Calculated properties

GePbC₂ (space group P6̄m2)
functional: DFT (LDA)
bulk modulus B_0: 76 GPa